Formula, Case, Theory, Remark, Shortest bond from adsorbate Si to surface Mo [Å], Shortest bond from adsorbate H to surface Mo [Å], Longest Si-H bond length within the adsorbate [Å]
SiH3 adsorbed on Mo(321) precovered with 1.8 acac per nm², "1.67 nm² cell, acac: acetylacetonate", rev-vdW-DF2, the layer has a lower arrangement that the search missed, 2.52, 1.87, 1.72